(100) K3H2F surface (space group Immm, orthorhombic), film thickness 3.9 Å; SevenNet-l3i5 (machine-learned potential); specific surface energy 0.27 J/m2